DFT results

With LAK on r2SCAN geometries, we obtain for a Zn atom (bonded to 4 O at 1.92 to 2.05 Å) (the higher in coupling of 2 such) in non-crystalline In-Zn oxide of metal composition In:Zn = 1:3 (defect-free, quenched sample 2) (remark: such values missed their lab check; a learned potential made the glass) a quadrupole coupling C_Q of ⁶⁷Zn of 21.1 MHz.

With ωB97M-V//ωB97X-D3(BJ), we obtain for gaseous ZnMe(SH) (name: methyl(sulfanyl)zinc) (remark: not checked against measurements) a vertical ionization energy of 9.49 eV, an adiabatic ionization energy of 9.33 eV, an adiabatic electron affinity of 0.01 eV and an anion vertical detachment energy of 0.90 eV.

With ωB97M-V//ωB97X-D3(BJ), we obtain for gaseous C7H8NO (SMILES COc1ccc([NH])cc1) (remark: not checked against measurements) an adiabatic ionization energy of 7.02 eV.

Calculations on the Si–O bond-breaking reaction in the etching of SiO2 by aqueous HF2⁻ with NH4⁺, modeled by the Si(OH)3-OSiH3 cluster (3 further explicit waters, etchant at 1 mol/L, its parts already together, associative path) with ωB97M-V/C-PCM//B3LYP-D4 (remark: this method missed its lab check) yield a Gibbs energy of the reactant complex relative to the separated reactants (25 °C) of 11.7 kJ/mol, a Gibbs energy of the first transition state relative to the separated reactants (Si-F forms, 25 °C) of 52.1 kJ/mol, a Gibbs energy of the first intermediate relative to the separated reactants (adduct, 25 °C) of 36.1 kJ/mol, a Gibbs energy of the second intermediate relative to the separated reactants (adduct, 25 °C) of 35.1 kJ/mol, a Gibbs energy of the third transition state relative to the separated reactants (Si-O breaks, 25 °C) of 43.0 kJ/mol and a Gibbs energy of the product complex relative to the separated reactants (25 °C) of 13.6 kJ/mol.

With r2SCAN-D4//ωB97X-D3(BJ), we obtain for the reaction RuOI2(g) + e⁻ → RuI2⁻(g) + O(g) (remark: not checked against measurements; a ground state's spin is unsure) a thermochemical threshold energy at 0 K of 2.03 eV.

Calculations on an In atom (neighbours O at 2.08, 2.10, 2.15, 2.23 and 2.25 Å; nearest metal Ga at 3.08 Å; 3.14 Å from the defect) at interstitial H (charge 0; as H on metal; nearest metals Ga at 2.2 Å, Ga at 2.9 Å, In at 3.1 Å, Ga at 3.3 Å and Ga at 3.3 Å) in non-crystalline In-Ga oxide of metal composition In:Ga = 1:5 with LAK on r2SCAN geometries (remark: a learned potential made the glass; the structure isn't a minimum in HSE06; the isotropic part lacks core polarization; this form is never the stable one in HSE06) yield an isotropic ¹¹⁵In hyperfine coupling of -23.1 MHz, a principal ¹¹⁵In hyperfine value (smallest in size) of -22.3 MHz, a principal ¹¹⁵In hyperfine value (middle in size) of -23.0 MHz and a principal ¹¹⁵In hyperfine value (largest in size) of -23.9 MHz.

With DFT (r2SCAN), we obtain for Au (Fm-3m, No. 225) (in tension along [100], other stresses relaxed) (remark: past the first instability in r2SCAN) a true tensile stress (at 10% tensile strain) of 4.99 GPa, a true tensile stress (at 12.5% tensile strain) of 6.45 GPa, a true tensile stress (at 15% tensile strain) of 7.94 GPa, a true tensile stress (at 17.5% tensile strain) of 9.34 GPa, a true tensile stress (at 20% tensile strain) of 10.5 GPa and a true tensile stress (at 22.5% tensile strain) of 11.4 GPa.

With PBE0-D3(BJ)/SMD//B3LYP-D4 with no outer waters, we obtain for the aqueous-phase ligand exchange [Pb(NO3)(H2O)4]⁺ + NO3⁻ → [Pb(NO3)2(H2O)2] + 2 H2O (ligand, in any protonation state: nitrate) (remark: the same calculation in ωB97M-V/SMD missed its lab check; the method's mean absolute error on like measurements is 8.8 log units; a structure keeps a stray imaginary mode) a log10 of the binding constant at 25 °C of 3.9.